## Hf2AlO (space group P6_3/mmc)
LDA results
calculated energy gap: 0.00 eV

## SiO2 (space group P6322), +1.12% shear strain between [11-20] and [1-100]
PBEsol results
calculated energy gap: 5.52 eV
expt.: unstrained SiO2 (amorphous, fused silica): band gap 9.0 eV (298 K)